Calculated properties

Task: estimate the optB86b-vdW on r2SCAN geometries result for vacancy-mediated migration of Sb in ruthenium monosilicide (space group Pm-3m) (starting from Sb on Ru's site and a vacancy of Ru, whose lowest pair has Sb moved to Si's site) (remark: not checked against measurements; may not be converged with the cell's size; the host rearranges differently round the pair and the lone vacancy).
Answer: solute–vacancy binding enthalpy at 0 K (positive when the pair is bound) 0.64 eV

Task: estimate the ωB97M-V/SMD//B3LYP-D4 result for NH$_{3}$-assisted aqueous hydrolysis of the Si-O bond of Si(OH)$_{3}$-OGe(OH)$_{3}$ (a cluster model of SiGe's oxide) (3 further explicit waters, etchant at 1 mol/L, associative path) (remark: this method missed its lab check).
Answer: gas-phase electronic term ΔE‡_gas of the Gibbs energy of activation at 25 °C 66.9 kJ mol⁻¹, continuum solvation term of the activation Gibbs energy ΔG‡ at 25 °C -23.0 kJ mol⁻¹, zero-point energy contribution to the Gibbs free energy of activation at 25 °C 4.2 kJ mol⁻¹, thermal enthalpy component of the free energy barrier at 25 °C -3.9 kJ mol⁻¹ and entropic barrier −TΔS‡ at 25 °C 10.3 kJ mol⁻¹